CaH12O6I2 (P321): theory against experiment

Lattice constant a
- calculated, DFT (PBEsol): 8.363 Å
- lab: 8.4 Å

Lattice constant c
- calculated, DFT (PBEsol): 4.047 Å
- lab: 4.25 Å
- lab: 4.26 Å (J1_3 type)

Density
- calculated, DFT (PBEsol): 2.707 g/cm³
- calculated, r²SCAN+rVV10: 2.68 g/cm³
- lab: 2.55 g/cm³ (298 K)